Simulation summary

According to ωB97M-V//ωB97X-D3(BJ), the gas-phase dissociative ionization e⁻ + HfF(NMe2)3 → Hf(NMe2)3⁺ + F + 2 e⁻ (remark: not checked against measurements) has an Eth (thermochemical, 0 K) of 12.37 eV.
According to B2GP-PLYP-D3(BJ)//ωB97X-D3(BJ), the gas-phase dissociative ionization e⁻ + SbEt2 → SbEt⁺ + C2H5 + 2 e⁻ (remark: not checked against measurements) has an Eth (thermochemical, 0 K) of 9.84 eV.
At the B2GP-PLYP-D3(BJ)//ωB97X-D3(BJ) level, the gas-phase dissociative ionization e⁻ + Ir(hfac)(cod) → Ir(cod)⁺ + hfac + 2 e⁻ (cod: 1,5-cyclooctadiene, hfac: hexafluoroacetylacetonato) (remark: not checked against measurements) shows an Eth (thermochemical, 0 K) of 11.50 eV.
According to B2GP-PLYP-D3(BJ)//ωB97X-D3(BJ), the gas-phase dissociative ionization e⁻ + NbI2 → NbI⁺ + I + 2 e⁻ (remark: not checked against measurements; includes a large, rough spin-orbit shift) has an Eth (thermochemical, 0 K) of 10.59 eV.
According to B2GP-PLYP-D3(BJ)//ωB97X-D3(BJ), the gas-phase dissociative electron attachment e⁻ + InCl2(Me-amd) → InCl2 + Me-amd⁻ (Me-amd: N,N'-dimethylacetamidinato) (remark: not checked against measurements) has an Eth (thermochemical, 0 K) of 1.90 eV.
According to ωB97M-V//ωB97X-D3(BJ), e + NiH2 → H + NiH+ + 2e (dissociative ionization, gas phase) (remark: not checked against measurements; a ground state's spin is unsure) has an Eth (thermochemical, 0 K) of 10.54 eV.
According to ωB97M-V//ωB97X-D3(BJ), the gas-phase dissociative electron attachment e⁻ + ZrMeCl3 → ZrMeCl2 + Cl⁻ (remark: not checked against measurements) has an Eth (thermochemical, 0 K) of 1.51 eV.
At the B2GP-PLYP-D3(BJ)//ωB97X-D3(BJ) level, the gas-phase dissociative ionization e⁻ + Ir(acac)(C4H6) → Ir(C4H6) + acac⁺ (rearranged) + 2 e⁻ (acac: acetylacetonato, ligand: butadiene) (remark: not checked against measurements) shows an Eth (thermochemical, 0 K) of 13.73 eV.
At the PBE0-D3(BJ)//ωB97X-D3(BJ) level, the dissociative (e,2e) reaction of gas-phase AsO2H leading to neutral AsO2 and the H⁺ ion (remark: not checked against measurements) shows an Eth (thermochemical, 0 K) of 15.98 eV.
At the ωB97M-V//ωB97X-D3(BJ) level, the gas-phase dissociative ionization e⁻ + AlF3(OMe2) → AlF3 + Me2O⁺ + 2 e⁻ (remark: not checked against measurements) shows an Eth (thermochemical, 0 K) of 11.25 eV.
At the B2GP-PLYP-D3(BJ)//ωB97X-D3(BJ) level, the gas-phase dissociative electron attachment e⁻ + AlMe3(py) → AlMe2(py) + CH3⁻ (py: pyridine) (remark: not checked against measurements) shows an Eth (thermochemical, 0 K) of 3.22 eV.
At the B2GP-PLYP-D3(BJ)//ωB97X-D3(BJ) level, the Br⁻ + SiFCl⁺ ion-pair channel of gas-phase SiFClBr under electron impact (remark: not checked against measurements) shows an Eth (thermochemical, 0 K) of 8.82 eV.
According to PBE0-D3(BJ)//ωB97X-D3(BJ), the gas-phase dissociative ionization e⁻ + Mo(allyl)2 → Mo(allyl)⁺ + allyl + 2 e⁻ (remark: not checked against measurements; a ground state's spin is unsure) has an Eth (thermochemical, 0 K) of 9.14 eV.
According to r2SCAN-D4//ωB97X-D3(BJ), the Br⁻ + GeBr2⁺ ion-pair channel of gas-phase GeBr3 under electron impact (remark: not checked against measurements) has an Eth (thermochemical, 0 K) of 7.88 eV.
According to B2GP-PLYP-D3(BJ)//ωB97X-D3(BJ), e + SiHFI2 → H + SiFI2+ + 2e (dissociative ionization, gas phase) (remark: not checked against measurements) has an Eth (thermochemical, 0 K) of 11.13 eV.
According to ωB97M-V//ωB97X-D3(BJ), the gas-phase dissociative electron attachment e⁻ + SnCl3(OPh) → SnCl3 + OPh⁻ (remark: not checked against measurements) has an Eth (thermochemical, 0 K) of 0.13 eV.
At the B2GP-PLYP-D3(BJ)//ωB97X-D3(BJ) level, the gas-phase dissociative electron attachment e⁻ + BHEt2 → BHEt⁻ + C2H5 (remark: not checked against measurements; a ground state's spin is unsure) shows an Eth (thermochemical, 0 K) of 4.15 eV.
At the PBE0-D3(BJ)//ωB97X-D3(BJ) level, the dissociation of an isolated BOF2 molecule into BOF and F⁻ upon capture of a free electron (remark: not checked against measurements) shows an Eth (thermochemical, 0 K) of 0.00 eV.
At the B2GP-PLYP-D3(BJ)//ωB97X-D3(BJ) level, the gas-phase dissociative electron attachment e⁻ + AcOEt → OEt + CH3CO⁻ (parent molecule: ethyl acetate) (remark: not checked against measurements; a structure keeps a stray imaginary mode) shows an Eth (thermochemical, 0 K) of 3.86 eV.
According to B2GP-PLYP-D3(BJ)//ωB97X-D3(BJ), the gas-phase dissociative electron attachment e⁻ + TiEtCl → TiEt + Cl⁻ (remark: not checked against measurements) has an Eth (thermochemical, 0 K) of 1.55 eV.
According to r2SCAN-D4//ωB97X-D3(BJ), the gas-phase dissociative ionization e⁻ + BH2F → BH2 + F⁺ + 2 e⁻ (remark: not checked against measurements) has an Eth (thermochemical, 0 K) of 24.64 eV.
At the r2SCAN-D4//ωB97X-D3(BJ) level, the gas-phase ion-pair formation e⁻ + SiH2F(NsBu2) → SiH2(NsBu2)⁺ + F⁻ + e⁻ (remark: not checked against measurements) shows an Eth (thermochemical, 0 K) of 9.24 eV.
At the PBE0-D3(BJ)//ωB97X-D3(BJ) level, the gas-phase ion-pair formation e⁻ + 4-FC6H4NH2 → C6H6N⁺ (SMILES Nc1cc[c]cc1) + F⁻ + e⁻ (parent molecule: 4-fluoroaniline) (remark: not checked against measurements) shows an Eth (thermochemical, 0 K) of 9.64 eV.
According to CCSD(T)//ωB97X-D3(BJ), the OH⁻ + MoO fragmentation channel in DEA to gaseous MoO(OH) (remark: not checked against measurements; some of this molecule's thresholds have a large triples correction) has an Eth (thermochemical, 0 K) of 3.25 eV.
According to ωB97M-V//ωB97X-D3(BJ), the dissociative (e,2e) reaction of gas-phase SiCl3(O2CH) leading to neutral SiCl2(O2CH) and the Cl⁺ ion (remark: not checked against measurements) has an Eth (thermochemical, 0 K) of 17.82 eV.
According to CCSD(T)//ωB97X-D3(BJ), the gas-phase dissociative ionization e⁻ + SMe → CH3⁺ + S + 2 e⁻ (parent molecule: methanethiyl radical) (remark: not checked against measurements) has an Eth (thermochemical, 0 K) of 12.83 eV.
According to PBE0-D3(BJ)//ωB97X-D3(BJ), the gas-phase ion-pair formation e⁻ + GaMe(OH) → GaMe⁺ + OH⁻ + e⁻ (remark: not checked against measurements) has an Eth (thermochemical, 0 K) of 9.03 eV.
According to ωB97M-V//ωB97X-D3(BJ), the NH2⁻ + MgCl fragmentation channel in DEA to gaseous MgCl(NH2) (remark: not checked against measurements) has an Eth (thermochemical, 0 K) of 2.94 eV.
At the B2GP-PLYP-D3(BJ)//ωB97X-D3(BJ) level, the gas-phase ion-pair formation e⁻ + CF3CF=CHF → CHF=CF⁻ + CF3⁺ + e⁻ (parent molecule: (Z)-1,2,3,3,3-pentafluoropropene) (remark: not checked against measurements) shows an Eth (thermochemical, 0 K) of 11.71 eV.
At the PBE0-D3(BJ)//ωB97X-D3(BJ) level, the CO⁺ + PtCl + 2e⁻ fragmentation channel of gas-phase PtCl(CO) under electron impact (remark: not checked against measurements) shows an Eth (thermochemical, 0 K) of 16.81 eV.
According to r2SCAN-D4//ωB97X-D3(BJ), the dissociative (e,2e) reaction of gas-phase WF3Cl leading to neutral WF2Cl and the F⁺ ion (remark: not checked against measurements; a ground state's spin is unsure) has an Eth (thermochemical, 0 K) of 22.83 eV.
According to PBE0-D3(BJ)//ωB97X-D3(BJ), the H⁻ + Se(NCO)⁺ ion-pair channel of gas-phase SeH(NCO) under electron impact (remark: not checked against measurements) has an Eth (thermochemical, 0 K) of 11.30 eV.